When In2AlGaN4 (I-4) (3 + 3 superlattice) is calculated with GGA-PBE, the cell volume per atom is 13.4 Å³ per atom.
We ran PBE+D3(BJ) on a sheet of VSSe (two layers, turned 180°, Se over Se) (remark: doubtful) and found that its WF is 5.49 eV.
We ran rSCAN on Pd2SiGe (Pmc21) (1 + 1 superlattice) (remark: doubtful: it includes the strain energy of another functional's geometry) and found that its ΔEf is -0.45 eV/atom.
We ran PBEsol+D3 on a 2D form of CdCl2 (cadmium(II) chloride) (bilayer, 180° twist, Cl above subsurface Cl) and found that its calculated band gap Eg is 3.65 eV.
We ran r²SCAN+rVV10 on InGaPAs (Pmm2) (superlattice period 1 + 1) and found that its directional harmonic mean hole mass ⟨1/mh*⟩⁻¹ is 0.135 mₑ.
When a 2D form of GeScSbSe4 (2L, parallel, top-layer Se over bottom-layer Sc) is calculated with PBE+D3(BJ), the cell length a is 3.868 Å, the nearest-neighbor distance averaged over all atoms is 2.673 Å, the thickness t measured between outermost atomic centres is 22.71 Å and the distance between the centres of the two layers is 12.82 Å.
We ran optB88-vdW on SrSe2 (I4/mmm) (remark: doubtful: it includes the strain energy of another functional's geometry) and found that its ΔEf is -1.33 eV/atom.
We ran GGA-PBEsol on Co2Pt3Ni3 (Pmmm) and found that its N(E) within ~0.4 eV of EF is 1.367 states/eV per atom, its spin polarization P close to the Fermi level is -54.71 % and its maximum spin magnetic moment on a single atom is 1.821 Bohr magnetons.
When MgSn2I3Br3 (P31m) (superlattice period 1 + 1) is calculated with PET-OMat-S+D3(BJ) (machine-learned potential), the bulk modulus K is 26 GPa.
We ran PET-MAD-S 1.6+D3(BJ) (machine-learned potential) on a 2D form of Sc2SeTe2 (2L, parallel, top-layer Te over bottom-layer Sc) and found that its interlayer binding energy Eb of the two sheets is 0.323 J/m^2.
We ran GGA-PBEsol on CaF2-type nickel disilicide and found that its N(E) within ~0.4 eV of EF is 0.296 states/eV per atom.
We ran PBE+D3(BJ) on a sheet of MoTe2 (two layers, turned 180°, Te over Mo) and found that its EA is 3.85 eV.